At the GGA-PBEsol level, Ga3CaSr2Si3H3 (R3) (remark: doubtful: the gap is so narrow that the bands may be inverted) shows a directionally averaged hole effective mass (harmonic mean) of 0.372 m₀.